First-principles data

- InGa2Al2As5 (indium gallium aluminum arsenide) [Cm, no. 8], neutral vacancy on the Ga sublattice (V_Ga) (site 2 of 2), supercell size: 30 atoms: PBEsol+D3(BJ) (remark: doubtful: the moment doesn't fit the electron count, so bands are partly filled on this k-mesh) net spin moment of the cell 0.556 μB, largest spin moment on one atom 0.106 μB
- Nb2AsP [Imm2, no. 44]: PET-OMat-S (machine-learned potential) shear modulus (Hill average) 95.45 GPa, Young's modulus (Hill average) 241.6 GPa